Simulation summary

Na3N (Pm-3m); r2SCAN; density of states within about 0.4 eV of the Fermi level 0.681 states/eV per atom
Sr2Sb2O2Se3 (C2/m, No. 12); OFR2; mean electron effective mass 0.31 electron masses
In3NP2(010) (Imm2, No. 44), thickness t = 11.9 Å; LDA; work function 5.4 eV
Hf2ZrNi (Pnma, No. 62); r2SCAN; formation energy -0.2 eV per atom
Ba2La2CoTe2O12 (R-3, No. 148), neutral vacant La site (VLa), 38-atom host supercell; r²SCAN+rVV10 (remark: doubtful: the run may have ended in a false, metastable or unconverged electronic or spin state); net spin moment of the cell 9 μB; largest spin moment on one atom 3.094 μB
Pb6S5Te (P-3m1, No. 164), substitutional Bi impurity at the S site (BiS) (site 2 of 3), sublattice concentration 1/15; SOGGA (remark: doubtful: the moment doesn't fit the electron count, so bands are partly filled on this k-mesh); net spin moment of the cell 0.607 μB; largest spin moment on one atom 0.107 μB
AlPt13Pd2 (Amm2), middle pair; r²SCAN+SOC (remark: doubtful: it includes the strain energy of another functional's geometry); interaction energy of the pair (negative for attraction) 0.284 eV
Y2Pd2Pt4Si (C2/m, No. 12); r2SCAN (remark: doubtful: the cell and its end members may not have kept one structure); energy of mixing from Y2Pt6Si and Y2Pd6Si in the R-3m structure -18.53 meV/atom
Ca5Au2 (C2/c); r²SCAN+D3(BJ)-ATM; formation energy -0.6 eV per atom
Cu2HgSiSe2Te2 (C2, No. 5), substitutional I impurity at the Se site (ISe), sublattice concentration 1/8; GAM; calculated gap between filled and empty levels 0.000 eV
CaCu2O3 (Pmmn, No. 59), substitutional Pd impurity at the Ca site (PdCa), sublattice concentration 1/8; MS-B86bl; density of states within about 0.4 eV of the Fermi level 0.308 states/eV per atom
ZnWO4(010) (P21/c, No. 14), thickness t = 4.7 Å; HSE06; surface energy 0.3 J/m²
LaVN2 (P31, No. 144), substitutional P impurity at the N site (P_N), sublattice concentration 1/18; HSE06; density of states within about 0.4 eV of the Fermi level 0.444 states/eV per atom
Sc2Ag2Al (Cmmm, No. 65); PET-OMat-S (machine-learned potential); shear modulus (Hill average) 30.10 GPa; Young's modulus (Hill average) 79.96 GPa; Poisson's ratio (Hill average) 0.329; longitudinal speed of sound in a polycrystal 4.568 km/s; transverse speed of sound in a polycrystal 2.308 km/s; elastic Debye temperature 286.0 K
Hf3CrAl2C2 (P3m1), neutral Al vacancy (12-fold site), 32-atom cell, from the pure elements; r²SCAN+rVV10; formation energy 3.1 eV
Ta7MoSi4 (Immm, No. 71), closely spaced dopants; LDA (remark: doubtful: it includes the strain energy of another functional's geometry); interaction energy of the pair (negative for attraction) 0.120 eV
Sc4FeCo3 (I4/mmm), (100) surface, 8.7 Å film; PBEsol; density of states within about 0.2 eV of the Fermi level 1.161 states/eV per atom; largest spin moment on one atom 2.019 μB
In3AlN4 (Pmn21, No. 31), neutral vacant In site (VIn) (site 2 of 3), 32-atom host supercell; PBEsol (remark: doubtful: the moment doesn't fit the electron count, so bands are partly filled on this k-mesh); calculated gap between filled and empty levels 0.000 eV
Al4As3Sb (I-42m, No. 121), substitutional S impurity at the As site (SAs) (site 1 of 2), sublattice concentration 1/15; rSCAN; calculated widest gap near the Fermi level 1.379 eV; calculated gap between filled and empty levels 0.000 eV
CaRh2Al2 (P4/nmm, No. 129), neutral vacant Rh site (VRh) (5-fold site), 30-atom host supercell; SCAN; density of states within about 0.4 eV of the Fermi level 0.373 states/eV per atom
VMo3Ru12 (Imm2); HSE06 (remark: doubtful: it includes the strain energy of another functional's geometry); energy of mixing from VRu3 and MoRu3 in the P63/mmc structure 10.92 meV/atom
GeS2 (I-42d, No. 122), substitutional Re impurity at the Ge site (ReGe), sublattice concentration 1/10; SOGGA (remark: doubtful: it includes the strain energy of another functional's geometry); substitution energy 2.0 eV
ScZrNi2(110) (Fm-3m, No. 225), thickness t = 8.9 Å; optB86b-vdW; density of states within about 0.2 eV of the Fermi level 0.932 states/eV per atom
Ni8Cu (I4/mmm); v2-sregTM; density of states within about 0.4 eV of the Fermi level 1.283 states/eV per atom; spin polarisation near the Fermi level -67.97 %; largest spin moment on one atom 0.600 μB
Na2LiAu3C6 (R32, No. 155); PBEsol; shear modulus (Hill average) 19.06 GPa; Young's modulus (Hill average) 49.23 GPa; highest zone-centre vibration of the computed cell 1993 cm⁻¹; energy of mixing from LiAuC2 and NaAuC2 in the P-6m2 structure 3.192 meV/atom; Poisson's ratio (Hill average) 0.292
IrN2 (P21/c), Sr substituting for Ir, 1 in 12; SevenNet-0 (machine-learned potential); substitution energy -2.9 eV
LaAl2C2 (P-3m1, No. 164); r2SCAN; volume 14 Å³ per atom
W2AlInO8 (C2/c, No. 15); rSCAN (remark: doubtful: it includes the strain energy of another functional's geometry); formation energy -2.3 eV per atom
Ba2AlTe4 (P21/m, No. 11), neutral vacant Al site (VAl), 28-atom host supercell; rMS-RPBEl (remark: doubtful); density of states within about 0.4 eV of the Fermi level 0.659 states/eV per atom
ZnTiN2 (I-42d, No. 122), neutral vacant Ti site (VTi), 40-atom host supercell; PBEsol; calculated widest gap near the Fermi level 1.311 eV; calculated gap between filled and empty levels 0.000 eV
CdZnSSe (Pmm2), B substituting for Zn (site 2 of 3), 1 in 6; RS-DDH (remark: doubtful: a missing or small moment may come from starting with too little spin, or none); net spin moment of the cell 0.000 μB; largest spin moment on one atom 0.000 μB
Hf3TiS5Se3, neutral vacant Hf site (VHf) (site 2 of 3) in a sheet, vs. pure elements, 36 atoms/cell; HSE06 (remark: doubtful: it includes the strain energy of another functional's geometry); formation energy 7.8 eV